Calculated properties

[RPBE//r²SCAN+rVV10] clean silicon (100) surface with buckled Si-Si dimers and p(2×2) periodicity, etch step CF4(g) → CF3 (on 1 Si) + F (on 1 Si) (CF4 breaking its C-F bond), A = 1.18 nm² per surface cell (remark: not checked against measurements; a lower path may exist): reaction barrier with respect to the adsorbed reactant = 1.21 eV, transition-state energy vs. reactants at infinite separation = 1.36 eV, reverse barrier = 3.60 eV, overall barrier (largest rise from any state to a later one) = 1.36 eV
[ωB97M-V//r²SCAN+rVV10] hydroxylated (101) surface of α-cristobalite SiO2, 4.9 OH nm⁻², all single silanols, reaction O-Hf(MeCp)2(OMe)* + H2O + H2O → O-Hf(MeCp)2(OH)* + MeOH + H2O (co-reactant's ligand exchange; following O-H* + Hf(MeCp)2Me(OMe) → O-Hf(MeCp)2(OMe)* + CH4; the grafted Hf is bonded to one O of the surface), lateral cell area of 1.63 nm² (remark: r2SCAN+rVV10 missed its lab check on barriers; a higher saddle may lie on the way): activation energy with respect to the adsorbed reactant = 0.93 eV, saddle-point energy relative to the separated reactants = -0.21 eV, barrier for the back reaction of the adsorbed products = 0.24 eV, overall energy barrier including desorption (largest rise from any state to a later one) = 1.50 eV